Simulation summary

Se replacing C in 3C-silicon carbide (1 × 10²⁰ cm⁻³ defects in the +1 charge state, 1 unpaired electron each, excluding scattering by free carriers) was studied in r2SCAN + T-matrix and Boltzmann transport (remark: this method missed its lab check on dopants that give free carriers; leaves out scattering by the defect's spin or reorientation; may not be converged in the phonon mesh; sensitive to a small gap between the defect's levels), where its κ_lat at 300 K with the defects modeled as pure mass disorder equals 230 W/mK.